Computed values

compound  space group  functional  result
ZnAlSbS  R3m, rhombohedral  PET-OMat-S (machine-learned potential)  elastic constant C44 25.14 GPa; νH 0.274; longitudinal acoustic velocity (polycrystalline average) 4.596 km s⁻¹; speed of sound (shear waves, polycrystal) 2.564 km s⁻¹; θD from elastic constants 289.0 K
UO2Cl2  R-3m  SevenNet-l3i5+D3(BJ) (machine-learned potential)  elastic constant C44 12.23 GPa; νH 0.305
Cd3S2Se  R3m, rhombohedral  Stillinger-Weber (force field)  elastic constant C44 35.12 GPa; νH 0.235; longitudinal acoustic velocity (polycrystalline average) 4.591 km s⁻¹; speed of sound (shear waves, polycrystal) 2.703 km s⁻¹; θD from elastic constants 302.0 K
MgIn2P2  P63/mmc, hexagonal  PET-OMAD-S (machine-learned potential)  elastic constant C44 22.47 GPa; νH 0.290; longitudinal acoustic velocity (polycrystalline average) 4.587 km s⁻¹; speed of sound (shear waves, polycrystal) 2.495 km s⁻¹; θD from elastic constants 293.7 K